Simulation summary

- regular O atom near the interface of SiO2 on the polar faces of 4H-SiC, 2.5 Å into the amorphous SiO2 from interface 2, the C face, (000-1), of 4H-SiC against SiO2, total charge +1, reaction: H in a bond of the channel → H on the interface's O: HISS + transition-state theory with a kT/h prefactor (remark: one path at one site in one model; the bonds that change differ from those named; may include a change elsewhere in the stack; not checked against measurements) log10 of the zero-point-corrected forward rate per second (at 125 °C) -10.3, log10 of the zero-point-corrected forward rate per second (at 400 °C) -0.6, log10 of the zero-point-corrected reverse rate per second (at 125 °C) -11.2, log10 of the zero-point-corrected reverse rate per second (at 400 °C) -1.1